At the PET-MAD-S 1.6 (machine-learned potential) level, TiWCN [R3m] shows a bulk modulus of 262 GPa.

Experiment gives Fe (phase not stated) a bulk modulus of 168 GPa (single crystal, 77 K, from single-crystal elastic constants). According to PBEsol, Fe [Fm-3m] (remark: doubtful) has a bulk modulus of 316 GPa.

According to SevenNet-0 (machine-learned potential), KLaSn2O6 (potassium lanthanum tin oxide) [P4/mmm] has a bulk modulus of 138 GPa.

At the PET-MAD-S 1.6 (machine-learned potential) level, HfZr2V2N5 (hafnium zirconium vanadium nitride) [R-3m] shows a bulk modulus of 247 GPa.